Calculated properties

When strontium lead oxide (Sr₂PbO₄) (space group No. 14) is calculated with DFT-HSE06, the calculated density is 6.173 g/cm^3, the mean nearest-neighbour (NN) spacing is 2.169 angstrom and the ⟨d⟩ from the Pb site to its 4 NNs is 2.058 angstrom. We ran DFT-PBEsol on the Mn-Pd-Li compound MnPd₂Li (space group No. 225) and found that its calculated density is 8.325 g/cm^3, its mean nearest-neighbour (NN) spacing is 2.611 angstrom, its lattice parameter a is 6.029 angstrom and its ⟨d⟩ from the Li site to its 8 NNs is 2.611 angstrom. When the Au-Pt compound Au₆Pt₅ (space group No. 71) is calculated with DFT-r2SCAN, the calculated density is 18.84 g/cm^3, the mean nearest-neighbour (NN) spacing is 2.759 angstrom, the lattice parameter a is 4.053 angstrom, the cell length b is 7.918 angstrom and the average first-shell bond length around the Pt site is 2.828 angstrom. When Hf₆GeSi (space group No. 200) is calculated with DFT-r2SCAN, the calculated density is 12.40 g/cm^3, the mean nearest-neighbour (NN) spacing is 2.768 angstrom, the lattice parameter a is 5.393 angstrom and the ⟨d⟩ from the Ge site to its 12 NNs is 3.018 angstrom. When Ga₄PBi₃ (space group No. 215) is calculated with DFT-r2SCAN, the calculated density is 6.788 g/cm^3, the mean nearest-neighbour (NN) spacing is 2.556 angstrom, the lattice parameter a is 6.120 angstrom and the ⟨d⟩ from the P site to its 4 NNs is 2.457 angstrom. We ran DFT-r2SCAN on Au₃AsS₄ (space group No. 31) and found that its calculated density is 6.460 g/cm^3, its mean nearest-neighbour (NN) spacing is 2.316 angstrom, its lattice parameter a is 7.547 angstrom, its cell length b is 8.839 angstrom, its c lattice constant is 6.120 angstrom and its ⟨d⟩ from the Au site to its 4 NNs is 2.512 angstrom. We ran r2SCAN+rVV10 on GeSe (space group P63/mmc) (at 2 GPa) and found that its calculated density is 5.811 g/cm^3, its mean nearest-neighbour (NN) spacing is 2.795 angstrom and its shortest interatomic distance involving Ge is 2.795 angstrom. Experiment gives GeSe (orthorhombic, Pnma) at ambient pressure a density of 5.6 g/cm³ (298 K). When potassium cobalt gallium fluoride (KCoGaF₆) (space group No. 149) is calculated with DFT-r2SCAN, the calculated density is 3.451 g/cm^3, the mean nearest-neighbour (NN) spacing is 2.004 angstrom, the lattice parameter a is 5.265 angstrom, the c lattice constant is 5.647 angstrom and the ⟨d⟩ from the Co site to its 4 NNs is 2.035 angstrom. We ran DFT-r2SCAN on magnesium scandium hafnium oxide (MgSc₂HfO₆) (space group No. 187) and found that its calculated density is 5.347 g/cm^3, its mean nearest-neighbour (NN) spacing is 2.004 angstrom, its lattice parameter a is 3.477 angstrom, its c lattice constant is 11.53 angstrom and its ⟨d⟩ from the Mg site to its 3 NNs is 1.989 angstrom. When Au₂AsPSe₈ (space group No. 81) is calculated with DFT-PBEsol, the calculated density is 6.575 g/cm^3, the mean nearest-neighbour (NN) spacing is 2.384 angstrom, the lattice parameter a is 7.275 angstrom, the c lattice constant is 5.399 angstrom and the average first-shell bond length around the Se site is 2.362 angstrom. We ran DFT-PBEsol on the Mn-Fe-Co-Ga compound MnFeCo₄Ga₂ (space group No. 123) and found that its calculated density is 9.023 g/cm^3, its mean nearest-neighbour (NN) spacing is 2.436 angstrom, its lattice parameter a is 3.988 angstrom, its c lattice constant is 5.623 angstrom and its ⟨d⟩ from the Co site to its 12 NNs is 2.564 angstrom. We ran DFT-PBEsol on the Cu-Ni compound Cu₇Ni (space group No. 225) and found that its calculated density is 9.297 g/cm^3, its mean nearest-neighbour (NN) spacing is 2.514 angstrom, its lattice parameter a is 7.112 angstrom and its ⟨d⟩ from the Ni site to its 12 NNs is 2.514 angstrom.